tetragonal CoRh5Ir2 in I4/mmm, tetragonal by r²SCAN => total DOS at the Fermi energy calculated with SOC 1.02 per eV per atom, atomization energy per atom with SOC 5.45 eV per atom
tetragonal CaPtP in I41md, tetragonal by r²SCAN => total DOS at the Fermi energy calculated with SOC 0.32 per eV per atom, atomization energy per atom with SOC 4.79 eV per atom
orthorhombic Sc2PtSb in Amm2, orthorhombic by r²SCAN => total DOS at the Fermi energy calculated with SOC 0.37 per eV per atom
monoclinic Nb2PtSe4S2 in C2/m, monoclinic by r2SCAN+rVV10 => total DOS at the Fermi energy calculated with SOC 0.15 per eV per atom
monoclinic Yb3YS6 in P21/m, monoclinic by r²SCAN => total DOS at the Fermi energy calculated with SOC 0.61 per eV per atom
monoclinic VPtGa in P21/m, monoclinic by r²SCAN => total DOS at the Fermi energy calculated with SOC 0.45 per eV per atom
hexagonal TaCrP in P-62m, hexagonal by r²SCAN => total DOS at the Fermi energy calculated with SOC 0.49 per eV per atom, atomization energy per atom with SOC 5.46 eV per atom
tetragonal Co2RhIr9 in P4/mmm, tetragonal by r²SCAN => total DOS at the Fermi energy calculated with SOC 0.95 per eV per atom, atomization energy per atom with SOC 5.99 eV per atom